B₂H₆/a-HfO₂ (6.7 F nm⁻²), not dissociated, surface concentration 0.84E14 cm-2; r2SCAN+rVV10 (remark: one small patch, and a learned potential made the glass; the surface is metastable, as it has a lower form); surface deformation energy: 0.05 eV; E(adsorbate in adsorbed geometry) − E(relaxed free adsorbate): 0.03 eV; E_int between the deformed adsorbate and surface: -0.65 eV; non-local van der Waals contribution to the adsorption energy: -0.29 eV
RuCp2 adsorbed on GaAs(110), with one OH on each top Ga and one H on each top As, not dissociated, surface concentration 0.74E14 cm-2; r2SCAN+rVV10 (remark: the surface is metastable, as it has a lower form); surface deformation energy: 0.04 eV; E(adsorbate in adsorbed geometry) − E(relaxed free adsorbate): 0.02 eV; E_int between the deformed adsorbate and surface: -0.71 eV; non-local van der Waals contribution to the adsorption energy: -0.37 eV
HCOOH on the bare aluminum (111) surface, not dissociated, surface concentration 0.91E14 cm-2; r2SCAN+rVV10; surface deformation energy: 0.23 eV; E(adsorbate in adsorbed geometry) − E(relaxed free adsorbate): 3.48 eV; E_int between the deformed adsorbate and surface: -4.71 eV; non-local van der Waals contribution to the adsorption energy: -0.20 eV; change in zero-point vibrational energy on adsorption: 0.01 eV; highest harmonic vibrational frequency of the adsorbate: 3652 1/cm
hexafluoroacetylacetone (enol) adsorbed on hydroxylated bixbyite In2O3(111), with 3.4 bridging OH per nm², not dissociated, surface concentration 0.56E14 cm-2; r2SCAN+rVV10 (remark: at best metastable, as a reacted form is lower in r2SCAN+rVV10); surface deformation energy: 1.12 eV; E(adsorbate in adsorbed geometry) − E(relaxed free adsorbate): 1.99 eV; E_int between the deformed adsorbate and surface: -4.75 eV; non-local van der Waals contribution to the adsorption energy: -0.74 eV
HNMe2 adsorbed on α-cristobalite SiO2(101) with 4.9 NH2 per nm², coverage 0.61 per nm², intact; r2SCAN+rVV10 (remark: the surface is metastable, as it has a lower form); surface deformation energy: 0.03 eV; E(adsorbate in adsorbed geometry) − E(relaxed free adsorbate): 0.00 eV; E_int between the deformed adsorbate and surface: -0.56 eV; non-local van der Waals contribution to the adsorption energy: -0.21 eV
SiMe3(NMe2) adsorbed on GaN(0001), with three Cl for every four top Ga atoms, not dissociated, surface concentration 0.95E14 cm-2; r2SCAN+rVV10 (remark: the gap nearly closes, so it's sensitive to the cell and method; the slab has an unscreened polarization field); surface deformation energy: 0.00 eV; E(adsorbate in adsorbed geometry) − E(relaxed free adsorbate): 0.00 eV; E_int between the deformed adsorbate and surface: -0.48 eV; non-local van der Waals contribution to the adsorption energy: -0.37 eV
Ti(NMe2)4 adsorbed on Si(110), with one H on each top Si atom, not dissociated, surface concentration 0.80E14 cm-2; r2SCAN+rVV10; surface deformation energy: 0.01 eV; E(adsorbate in adsorbed geometry) − E(relaxed free adsorbate): 0.04 eV; E_int between the deformed adsorbate and surface: -0.59 eV; non-local van der Waals contribution to the adsorption energy: -0.45 eV
TDMAZ precursor adsorbed on clean Pt(111), not dissociated, surface concentration 0.94E14 cm-2; r2SCAN+rVV10; surface deformation energy: 0.27 eV; E(adsorbate in adsorbed geometry) − E(relaxed free adsorbate): 2.83 eV; E_int between the deformed adsorbate and surface: -7.40 eV; non-local van der Waals contribution to the adsorption energy: -1.45 eV
SiMe3Cl adsorbed on 4H-SiC(000-1), with one H on each top C atom, not dissociated, surface concentration 1.02E14 cm-2; r2SCAN+rVV10; surface deformation energy: 0.00 eV; E(adsorbate in adsorbed geometry) − E(relaxed free adsorbate): 0.00 eV; E_int between the deformed adsorbate and surface: -0.34 eV; non-local van der Waals contribution to the adsorption energy: -0.29 eV
EtSH adsorbed on bare α-Al2O3(1-102), not dissociated, surface concentration 0.82E14 cm-2; r2SCAN+rVV10 (remark: at best metastable, as a reacted form is lower in r2SCAN+rVV10); surface deformation energy: 0.28 eV; E(adsorbate in adsorbed geometry) − E(relaxed free adsorbate): 0.10 eV; E_int between the deformed adsorbate and surface: -1.69 eV; non-local van der Waals contribution to the adsorption energy: -0.34 eV
adsorbed ZrCl₄ on rutile GeO₂(110) after fluorination to 5.6 terminal plus 5.6 bridging F per nm², not dissociated, surface concentration 0.93E14 cm-2; r2SCAN+rVV10; surface deformation energy: 0.06 eV; E(adsorbate in adsorbed geometry) − E(relaxed free adsorbate): 0.31 eV; E_int between the deformed adsorbate and surface: -0.97 eV; non-local van der Waals contribution to the adsorption energy: -0.40 eV; change in zero-point vibrational energy on adsorption: 0.02 eV; highest harmonic vibrational frequency of the adsorbate: 413 1/cm
CO₂/hexagonal La₂O₃(0001) (clean), not dissociated, surface concentration 0.83E14 cm-2; r2SCAN+rVV10 (remark: a bond of the surface opens); surface deformation energy: 3.26 eV; E(adsorbate in adsorbed geometry) − E(relaxed free adsorbate): 3.60 eV; E_int between the deformed adsorbate and surface: -8.29 eV; non-local van der Waals contribution to the adsorption energy: -0.23 eV; change in zero-point vibrational energy on adsorption: 0.07 eV; highest harmonic vibrational frequency of the adsorbate: 1447 1/cm
SiHMe3 adsorbed on θ-TaN(0001), with a full layer of NH in the places of the next N, not dissociated, surface concentration 1.12E14 cm-2; r2SCAN+rVV10 (remark: an idealized termination); surface deformation energy: 0.01 eV; E(adsorbate in adsorbed geometry) − E(relaxed free adsorbate): 0.00 eV; E_int between the deformed adsorbate and surface: -0.46 eV; non-local van der Waals contribution to the adsorption energy: -0.34 eV
ClF₃ on an isolated monolayer of WS₂, not dissociated, surface concentration 0.72E14 cm-2; r2SCAN+rVV10; surface deformation energy: 0.00 eV; E(adsorbate in adsorbed geometry) − E(relaxed free adsorbate): 0.03 eV; E_int between the deformed adsorbate and surface: -0.40 eV; non-local van der Waals contribution to the adsorption energy: -0.20 eV; change in zero-point vibrational energy on adsorption: 0.01 eV; highest harmonic vibrational frequency of the adsorbate: 645 1/cm
W(CO)₆ on the fluorinated anatase TiO₂(101) surface, terminal F 5.2 nm⁻², bridging F 5.2 nm⁻², not dissociated, surface concentration 0.86E14 cm-2; r2SCAN+rVV10 (remark: the gap nearly closes, so it's sensitive to the cell and method); surface deformation energy: 0.02 eV; E(adsorbate in adsorbed geometry) − E(relaxed free adsorbate): 0.01 eV; E_int between the deformed adsorbate and surface: -0.54 eV; non-local van der Waals contribution to the adsorption energy: -0.38 eV
CF₂ on the bare niobium (110) surface, not dissociated, surface concentration 0.81E14 cm-2; r2SCAN+rVV10 (remark: at best metastable, as a reacted form is lower in r2SCAN+rVV10); surface deformation energy: 0.18 eV; E(adsorbate in adsorbed geometry) − E(relaxed free adsorbate): 0.53 eV; E_int between the deformed adsorbate and surface: -3.48 eV; non-local van der Waals contribution to the adsorption energy: -0.21 eV; change in zero-point vibrational energy on adsorption: 0.01 eV; highest harmonic vibrational frequency of the adsorbate: 821 1/cm
Hf(NMe2)4 adsorbed on bare tetragonal W2N(001), of the β-Mo2N type, coverage 0.68 per nm², intact; r2SCAN+rVV10 (remark: the surface is metastable, as it has a lower form); surface deformation energy: 0.64 eV; E(adsorbate in adsorbed geometry) − E(relaxed free adsorbate): 2.52 eV; E_int between the deformed adsorbate and surface: -8.03 eV; non-local van der Waals contribution to the adsorption energy: -1.46 eV
InMe3 adsorbed on bare ZrN(100), coverage 0.73 per nm², intact; r2SCAN+rVV10 (remark: at best metastable, as a reacted form is lower in r2SCAN+rVV10); surface deformation energy: 0.10 eV; E(adsorbate in adsorbed geometry) − E(relaxed free adsorbate): 0.42 eV; E_int between the deformed adsorbate and surface: -2.41 eV; non-local van der Waals contribution to the adsorption energy: -0.54 eV
BCl3 adsorbed on bare β-Si3N4(10-10), coverage 0.76 per nm², intact; r2SCAN+rVV10 (remark: at best metastable, as a reacted form is lower in r2SCAN+rVV10; a bond of the surface opens); surface deformation energy: 1.56 eV; E(adsorbate in adsorbed geometry) − E(relaxed free adsorbate): 2.59 eV; E_int between the deformed adsorbate and surface: -5.31 eV; non-local van der Waals contribution to the adsorption energy: -0.32 eV; change in zero-point vibrational energy on adsorption: 0.03 eV; highest harmonic vibrational frequency of the adsorbate: 1008 1/cm
B₂H₆ on an initially clean (110) surface of In₀.₅Ga₀.₅As, not dissociated, surface concentration 0.69E14 cm-2; r2SCAN+rVV10 (remark: the alloy is an ordered stand-in); surface deformation energy: 0.01 eV; E(adsorbate in adsorbed geometry) − E(relaxed free adsorbate): 0.01 eV; E_int between the deformed adsorbate and surface: -0.36 eV; non-local van der Waals contribution to the adsorption energy: -0.18 eV
CF₂ adsorbed on bare tetragonal SrTiO₃(001) with TiO₂ termination, not dissociated, surface concentration 0.83E14 cm-2; r2SCAN+rVV10 (remark: the real surface's reconstruction is left out; at best metastable, as a reacted form is lower in r2SCAN+rVV10); surface deformation energy: 1.01 eV; E(adsorbate in adsorbed geometry) − E(relaxed free adsorbate): 0.20 eV; E_int between the deformed adsorbate and surface: -3.46 eV; non-local van der Waals contribution to the adsorption energy: -0.19 eV; change in zero-point vibrational energy on adsorption: 0.10 eV; highest harmonic vibrational frequency of the adsorbate: 1100 1/cm
SiH₂Cl₂ on wurtzite ZnO(0001) fluorinated with 5.6 nm⁻² bridging F, not dissociated, surface concentration 0.92E14 cm-2; r2SCAN+rVV10 (remark: the slab has an unscreened polarization field; at best metastable, as a reacted form is lower in r2SCAN+rVV10; a bond of the surface opens); surface deformation energy: 1.64 eV; E(adsorbate in adsorbed geometry) − E(relaxed free adsorbate): 1.68 eV; E_int between the deformed adsorbate and surface: -4.48 eV; non-local van der Waals contribution to the adsorption energy: -0.33 eV; change in zero-point vibrational energy on adsorption: 0.07 eV; highest harmonic vibrational frequency of the adsorbate: 2124 1/cm
RuCpEt(CO)2 adsorbed on bare β-Mo2N(001), coverage 0.69 per nm², intact; r2SCAN+rVV10 (remark: partly dissociated, with a bond stretched by over 18%; the surface is metastable, as it has a lower form); surface deformation energy: 1.09 eV
SiH3(NMe2) adsorbed on AlN(10-10), with one NH2 on each top Al and one H on each top N, coverage 1.08 per nm², intact; r2SCAN+rVV10; surface deformation energy: 0.03 eV; E(adsorbate in adsorbed geometry) − E(relaxed free adsorbate): 0.03 eV; E_int between the deformed adsorbate and surface: -0.51 eV; non-local van der Waals contribution to the adsorption energy: -0.28 eV
O₂ on an initially clean (110) surface of InAs, not dissociated, surface concentration 0.64E14 cm-2; r2SCAN+rVV10 (remark: a bond of the surface opens); surface deformation energy: 1.70 eV; E(adsorbate in adsorbed geometry) − E(relaxed free adsorbate): 1.83 eV; E_int between the deformed adsorbate and surface: -4.38 eV; non-local van der Waals contribution to the adsorption energy: -0.10 eV; change in zero-point vibrational energy on adsorption: 0.04 eV; highest harmonic vibrational frequency of the adsorbate: 754 1/cm